When VNiRuIr [Pmmm] is calculated with DFT-r2SCAN, the imaginary part of the dielectric constant due to interband transitions at 0.5 eV is 40, the imaginary part of the dielectric constant due to interband transitions at 0.75 eV is 62, the imaginary part of the dielectric constant due to interband transitions at 1 eV is 75, the imaginary part of the dielectric constant due to interband transitions at 1.25 eV is 69, the imaginary part of the dielectric constant due to interband transitions at 1.5 eV is 68 and the imaginary part of the dielectric constant due to interband transitions at 2 eV is 55.
We ran DFT-r2SCAN on La2ScRh4P3 [P-4m2] and found that its intraband plasma frequency is 2.09 eV, its rms Fermi velocity ⟨v_F²⟩^(1/2) is 2.18 ×10⁵ m/s, its electrical resistivity times electron MFP is 27.1 ×10⁻¹⁶ Ω m², its lowest plasma frequency ωp is 1.53 eV, its highest plasma frequency ωp in any direction is 2.32 eV and its figure of merit ρλ along the optimal transport axis is 22.3 ×10⁻¹⁶ Ω m².
We ran r²SCAN+rVV10 on RbLaSe2 [P63/mmc] and found that its energy spacing of the two uppermost valence bands is 0.00 eV.
When Y2Pd [I4/mmm] is calculated with DFT-r2SCAN, the site-projected magnetic moment of Y is 0.23 μ_B and the site-projected magnetic moment of Pd is 0.06 μ_B.
We ran r²SCAN+rVV10 on AgC2S2O6F6 [P-1] and found that its modulus of rigidity is 7.1 GPa, its modulus of elasticity in tension is 18.8 GPa, its Poisson's ratio is 0.32, its density is 3.02 g/cm³, its modulus of hydrostatic compression is 16.7 GPa and its universal anisotropy index A^U is 3.4.
When La2CuSn3 [Fmmm] is calculated with DFT-r2SCAN, the average Bader volume per La atom is 25.2 Å3, the average Bader volume per Cu atom is 19.9 Å3 and the average Bader volume per Sn atom is 31.4 Å3.
When BaSnTeO6 [P312] is calculated with DFT-r2SCAN, the me* (∥ ab) is 0.43 m_0 and the electron effective mass me* along the c direction is 0.61 m_0.
We ran r²SCAN+rVV10 on C13H17NO3 [P-1] and found that its volume per atom is 8.5 Å^3/atom.
When Cs2CaZn3F12 [R-3m] is calculated with DFT-r2SCAN, the average Bader volume per Cs atom is 37.7 Å3, the average Bader volume per Ca atom is 11.8 Å3, the average Bader volume per Zn atom is 7.5 Å3 and the average Bader volume per F atom is 15.0 Å3.
When Nb4In2CN [P-3m1] is calculated with DFT-r2SCAN, the avg. Im ε_inter for λ from 800 to 2500 nm is 34.
When HfZr6Rh2 [C2/m] is calculated with DFT-r2SCAN, the imaginary part of the dielectric constant due to interband transitions at 3 eV is 14 and the imaginary part of the dielectric constant due to interband transitions at 5 eV is 11.
When NaLi2PdCl6 [P1] is calculated with DFT-r2SCAN, the electron band mass is 6.70 m_0.